At the r2SCAN level, Ta2Mo (space group #123) shows a Ta 5d partial density of states at the Fermi level per eV per Ta atom of 0.71 and a Mo 4d partial density of states at the Fermi level per eV per Mo atom of 0.76.